First-principles data

Q: What does GGA-PBE give for SC16 gallium arsenide?
A: The calculated band gap is 0.0 eV.
Experiment gives GaAs (phase not stated) a band gap of 1.43 eV (near room temperature).

Q: What does GGA-PBE give for a neutral O interstitial in GaAl3As4 [Pm] (32-atom cell, from the pure elements)?
A: The formation energy is -1.6 eV.

Task: estimate the GGA-PBE result for the (001) surface of orthorhombic SrPtIn2 [Cmcm, No. 63] (8.0 Å film).
Answer: surface energy 0.8 J/m2

Q: What does GGA-PBEsol give for a neutral Al monovacancy (site 1 of 2) in rhombohedral InGaAl2O6 [R3, No. 146] (40-atom cell)?
A: The net spin moment of the cell is 3 μB and the largest spin moment on one atom is 0.344 μB.

Task: estimate the GGA-PBEsol result for Sn replacing Si in tetragonal cobalt disilicide (CoSi2) [I4/mmm, No. 139] (under -1.2% of biaxial strain in the (001) plane, 1 in 16) (remark: doubtful: it includes the strain energy of another functional's geometry).
Answer: substitution energy 2.0 eV

Task: estimate the PW91 result for the (10-10) surface of hexagonal Hf3As2S3 [P-62m, No. 189] (12.4 Å film) (remark: doubtful).
Answer: density of states within about 0.2 eV of the Fermi level 0.123 states/eV per atom

Q: What does GGA-PBEsol give for the (11-20) surface of BAlAsSb [R3m] (5.8 Å film)?
A: The surface energy is 0.8 J/m2.

Task: estimate the GGA-PBE result for Pb replacing Al (site 2 of 4) in orthorhombic TiTaAl4 [Amm2, No. 38] (1 in 24) (remark: doubtful: it includes the strain energy of another functional's geometry).
Answer: substitution energy 2.4 eV